Calculated properties

## AuBr₄IK₂ (No. 12)
mBEEF results
remark: doubtful: it includes the strain energy of another functional's geometry
mixing energy relative to K₂AuI₅ and K₂AuBr₅ in the C2/m structure: 18.86 meV/atom

## AuBr₃I₂K₂ (No. 1)
hybrid DFT (HSE06) results
mixing energy relative to K₂AuI₅ and K₂AuBr₅ in the C2/m structure: -0.240 meV/atom